Q: What does rVV10 give for S3SeSnW (space group #156)?
A: The bulk modulus is 43 GPa.

Task: estimate the LDA result for Ta3Te (space group Pm-3n).
Answer: ΔEf 0.00 eV atom⁻¹

Q: What does r²SCAN+SOC give for Cu2GeLaSi (space group #107)?
A: The ΔEf is -0.61 eV atom⁻¹.

Task: estimate the r²SCAN-L result for C3Mo2NbW3 (space group #156).
Answer: calculated band gap Eg 0.00 eV

Task: estimate the BLYP result for AuBaCuGe2 (space group #119) (remark: doubtful: it includes the strain energy of another functional's geometry).
Answer: ΔEf -0.35 eV atom⁻¹

Q: What does PBEsol give for ZrSiC2 (space group P3m1) (at 10 GPa)?
A: The min. optical phonon freq. at Γ (imag. as negative) is 161.8 cm^-1.

Task: estimate the HSE06 result for Au4ScZn3 (space group #123) (keeping the TiAu4Zn3 lattice).
Answer: density of states within about 0.2 eV of the Fermi energy 0.280 states/eV per atom

Task: estimate the SevenNet-l3i5 (machine-learned potential) result for Ag2MgSiTe4 (space group #121) (remark: without LO-TO splitting).
Answer: highest-frequency Γ mode without LO–TO splitting 329 cm^-1

Task: estimate the evGW0@r²SCAN result for Al2AsInSb2 (space group #156).
Answer: calculated Eg^dir 0.654 eV

Task: estimate the evGW0@r²SCAN result for MgHfIrAl (space group F-43m).
Answer: calculated band gap Eg 1.55 eV

Task: estimate the r2SCAN result for Zn2ZrO4 (space group Pbam).
Answer: mass per unit volume 5.736 g/cm3, avg. NN distance rNN 1.964 angstrom, lattice constant a 5.215 angstrom, lattice parameter b 9.674 angstrom, c-axis lattice parameter 3.283 angstrom and average Zn-site bond length (6 nearest neighbors) 2.314 angstrom

Q: What does PBEsol give for CaCoGe2Mn (space group #119) (+1.5% (001) biaxial strain)?
A: The relative change in the (001) interplanar spacing is -1.386 %.

Q: What does PBEsol give for Rb3YI6 (space group R-3) (remark: without LO-TO splitting)?
A: The highest-frequency Γ mode without LO–TO splitting is 158 cm^-1.

Task: estimate the r2SCAN result for Y2GaSb4 (space group P-4m2).
Answer: mass per unit volume 6.382 g/cm3, avg. NN distance rNN 2.949 angstrom, lattice constant a 4.281 angstrom, c-axis lattice parameter 10.43 angstrom and average Ga-site bond length (4 nearest neighbors) 2.732 angstrom

Q: What does PET-OMat-S (machine-learned potential) give for FeSc5Se6 (space group #162) (remark: not the ground state)?
A: The min. optical phonon freq. at Γ (imag. as negative) is -29.71 cm^-1.

Task: estimate the PET-MAD-S 1.6 (machine-learned potential) result for Nb5Pb3 (space group #65).
Answer: ΔEf 0.23 eV atom⁻¹

Q: What does PBEsol give for B2CoIr2Sc (space group #66)?
A: The bulk modulus is 262 GPa.

Task: estimate the r²SCAN-L result for O6Sr2TaTl (space group #225).
Answer: conduction-band effective mass 0.37 m₀

Task: estimate the r2SCAN result for GaInN4Sc2 (space group #156) (uniaxial [0001] strain of +1.6%).
Answer: atomic volume 14.1 Å3/atom

Q: What does MACE-MPA-0 (machine-learned potential) give for D022 titanium trialuminide (space group #139)?
A: The atomic volume is 15.6 Å3/atom.

Task: estimate the HSE06 result for Ag2K2S4Th (space group #12) (uniaxial [100] strain of -1.6%).
Answer: atomic volume 25.3 Å3/atom

Task: estimate the MACE-MPA-0 (machine-learned potential) result for CaIrLa (space group #107).
Answer: bulk modulus 36 GPa

Q: What does PBEsol give for K2NbO6Ta (space group #8)?
A: The ΔEf is -2.70 eV atom⁻¹.

Q: What does r2SCAN give for Al5P3Sb2 (space group R3m) (-4.5% biaxial strain in the (10-10) plane)?
A: The lattice constant a is 4.119 angstrom, the c-axis lattice parameter is 47.80 angstrom, the mass per unit volume is 3.484 g/cm3, the avg. NN distance rNN is 2.389 angstrom, the distance from phosphorus to the closest atom in its first coordination shell is 2.308 angstrom and the longest P–neighbour distance in the first coordination sphere is 2.452 angstrom.

Task: estimate the HISS result for AcCuF6 (space group #12).
Answer: calculated band gap Eg 4.92 eV

Q: What does PET-OMat-S (machine-learned potential) give for BiLaNa2S4 (space group #10)?
A: The atomic volume is 25.1 Å3/atom.

Task: estimate the HSE06+BSE result for I4Li2Sr (space group #12).
Answer: binding energy E_bind of the lowest momentum-direct exciton 1.015 eV, energy of the first bright exciton 4.176 eV and refractive index at 589 nm including excitonic effects 2.039

Task: estimate the HSE06 result for BiCsF6Hg (space group #149).
Answer: bulk modulus 20 GPa

Q: What does PBEsol give for TlSe-type InGaTe2 (space group I4/mcm) (at 2 GPa)?
A: The atomic volume is 26.8 Å3/atom.

Q: What does r2SCAN give for BGa2N2Sb (space group #8)?
A: The ΔEf is -0.25 eV atom⁻¹.

Q: What does PBEsol on HSE06 bands + SOC give for InAl3N4 (space group Pm) (-2% biaxial strain in the (010) plane)?
A: The orientation-averaged electron mobility at 300 K is 571.8 cm² V⁻¹ s⁻¹, the average in-plane electron mobility at 300 K (strain plane) is 527.1 cm² V⁻¹ s⁻¹, the μn (300 K, normal to strain plane) is 661.2 cm² V⁻¹ s⁻¹, the one-third of the trace of the hole mobility tensor at 300 K is 34.67 cm² V⁻¹ s⁻¹, the mean mobility of holes parallel to the strained plane at 300 K is 16.29 cm² V⁻¹ s⁻¹ and the hole mobility μ⊥ at 300 K (perpendicular to the strain plane) is 71.45 cm² V⁻¹ s⁻¹.

Q: What does r2SCAN give for Al4As6BGa (space group #8)?
A: The first-shell ⟨d⟩ at the As site is 2.387 angstrom.